Simulation summary

When chalcopyrite zinc tin diarsenide is calculated with HSE12s, the computed minimum direct band gap is 0.786 eV. As measured, ZnSnAs2 (I-42d) has a band gap of 0.67 eV.
When Al$_{2}$B$_{3}$N$_{5}$ (R3m) (at a pressure of 10 GPa) is calculated with TASK, the computed minimum direct band gap is 4.932 eV.
When MgPb2ZnTe4 (R3m) (on the lattice of MgHg2ZnTe4) is calculated with PBE0, the computed minimum direct band gap is 2.062 eV.
We ran HSE on CdCaSrAsSb (Cmc2$_{1}$) (uniaxial ε_[100] = +2%, ε$_{⊥}$ = 0) and found that its computed minimum direct band gap is 1.183 eV, its strain-induced change in total energy is 3.384 meV/atom and its uniaxial stress (tension positive) is 1.793 GPa.